Simulation summary

At the vdW-DF-cx level, monoclinic Ni$_2$P$_2$O$_7$ (C2/m, no. 12) (remark: not the ground state) shows a net magnetic moment of 0.36 μB/atom.

At the SevenNet-0 (machine-learned potential) level, a CaIrO3-type MgGeO$_3$(1 1 0) slab (5.4 Å thick) shows a surface energy of 1.03 J/m2.